triclinic RhPd3La4 in P-1, no. 2, P1-type order, 50% pairs of dissimilar atoms by HSE06 (remark: doubtful: it includes the strain energy of another functional's geometry) => formation energy -1.0 eV/atom
rhombohedral Pb7S3Se3Te in R3m, no. 160, biaxially strained by -2% in the (0001) plane by PBEsol => energy relative to the unstrained cell 5.512 meV/atom, mean in-plane stress, positive in tension -1.579 GPa
SrCaAu2Ga2 in P-3m1 by rSCAN (remark: doubtful: it includes the strain energy of another functional's geometry) => formation energy -0.7 eV/atom
BaPdSiGe2 in I4mm, +1.5% biaxial strain in the (001) plane by PBEsol => computed band gap 0.0 eV
monoclinic Sn2Au3Co3 in Pm, no. 6, uniaxial [010] strain of +1% by PBEsol => density of states within about 0.4 eV of the Fermi level 1.004 states/eV per atom, largest spin moment on one atom 1.177 μB, energy relative to the unstrained cell 0.464 meV/atom, uniaxial stress, positive in tension 0.896 GPa
hexagonal CaBaNH in P6_3mc, no. 186, uniaxial [0001] strain of +2.4% by r2SCAN => volume 20 Å³/atom
orthorhombic Cd3Pt4Mn in Pmmm, no. 47 by LDA => magnetic moment 0.6 μB/atom
rhombohedral AlCoSr2 in R3m, no. 160 by PBEsol => formation energy 0.0 eV/atom
Ta6V2Pd in Immm, +1.5% uniaxial strain along [010] by vdW-DF-C09 => density of states within about 0.2 eV of the Fermi level 0.926 states/eV per atom
orthorhombic IrZrSi in Pnma, no. 62, same cell size and shape as NbIrSi by PBEsol => elastic Debye temperature 476.2 K
monoclinic Zr2Al2Se3S3 in Pm, no. 6 by PBEsol => formation energy -1.1 eV/atom
rhombohedral Hf5C4O in R-3m, no. 166 by r2SCAN => formation energy -1.5 eV/atom
orthorhombic FeUS3 in Cmcm, no. 63, uniaxial [001] strain of +0.8% by LDA => magnetic moment 0.4 μB/atom
trigonal Zr2SeS in P-3m1, no. 164 by MACE-MPA-0 (machine-learned potential) => shear modulus (Hill average) 85.34 GPa, Young's modulus (Hill average) 215.6 GPa, elastic constant C11 226.8 GPa, elastic constant C12 96.31 GPa, elastic constant C13 114.8 GPa, elastic constant C33 271.4 GPa
monoclinic YCa2SrTe4 in P2/m, no. 10 by MACE-MPA-0 (machine-learned potential) => formation energy -1.6 eV/atom
monoclinic Pd4Zr2HfAs4 in Pm, no. 6 by HSE06 (remark: doubtful: it includes the strain energy of another functional's geometry) => formation energy -1.1 eV/atom